Simulation summary

[r2SCAN meta-GGA] Sc5TeSe4 (space group Immm): volume-normalized absorption cross section of a small nanosphere in water (400–700 nm) = 33 μm²/μm³, volume-normalized absorption cross section of a small nanosphere in water (700–1350 nm) = 12 μm²/μm³